Q: What does HSE06 give for the (100) surface of Ba2TaS2Se2 (I4/mmm) (7.2 Å film)?
A: The calculated electronic band gap is 0.00 eV.

Task: estimate the r2SCAN result for the (10-10) surface of Ti3Ir2NiGa3 (P-62m) (18.4 Å film).
Answer: surface formation energy 2.51 J/m^2

Q: What does PBEsol give for Mg2PdBi (P4/mmm)?
A: The cell volume per atom is 20.7 A^3/atom.

Task: estimate the rMS-RPBEl result for a neutral Zn vacancy (site 3 of 4) in Mg2CdZn4O7 (R3m) (42-atom cell).
Answer: calculated widest gap in the density of states around EF 0.529 eV and calculated E_LUMO − E_HOMO 0.000 eV